First-principles data

wurtzite GaN [P6_3mc], O interstitial defect (O_i), charge -1, spin 1/2, about Cs symmetry, nucleus: Ga with 5 N at 1.97 to 2.27 Å, 2.27 Å from the atom with the most spin; DD-PBE0 on HSE06 geometries (remark: this charge is never the stable one); ⁶⁹Ga nuclear quadrupole coupling eQV_zz/h: 11.3 MHz; Voronoi atomic spin population ρ: 0.007 electrons
monoclinic Ga2O3, vacancy–C complex (V_O–C_O), charge +1, spin 1/2, on the O site with 3 Ga at a mean 1.91 Å and the O site with 4 Ga at a mean 2.01 Å, about Cs symmetry, nucleus: Ga with 4 O at 1.82 to 1.86 Å, 4.47 Å from the atom with the most spin, mean of 2 alike; PBEsol on HSE06 geometries (remark: this charge is never the stable one); ⁶⁹Ga nuclear quadrupole coupling eQV_zz/h: 16.1 MHz; Voronoi atomic spin population ρ: 0.003 electrons
InGaZnO4 [P2/m], F–F complex (F_i–F_O), Ga and Zn ordered in rows, charge +1, spin 1/2, on the O site with 2 Ga and 2 Zn at a mean 1.99 Å, about C1 symmetry, nucleus: Ga with 5 O at 1.89 to 2.09 Å, 3.5 Å from the atom with the most spin; hybrid DFT (HSE06) (remark: the sign means little, as η is near 1); ⁶⁹Ga nuclear quadrupole coupling eQV_zz/h: 7.49 MHz; quadrupole asymmetry parameter: 0.98